DFT results

When Ni at the Σ17 (410)[001] symmetric tilt CSL boundary in fcc Cu (boundary loaded with 1.26 solute atoms per nm²) is calculated with PBEsol (remark: the same calculation in r2SCAN missed its lab check; the solute's site lies off the boundary plane), the min. E_seg, E(most stable segregation site) − E(most stable site in bulk Cu) is 0.01 eV.